Calculated properties

| Crystal | Space group | Method | Remark | Mixing energy relative to Ag₆Al and Pd₆Al in the R3̄ structure [meV atom⁻¹] |
|---|---|---|---|---|
| Ag₅PdAl | P1 | r2SCAN-L | doubtful: it includes the strain energy of another functional's geometry | -29.89 |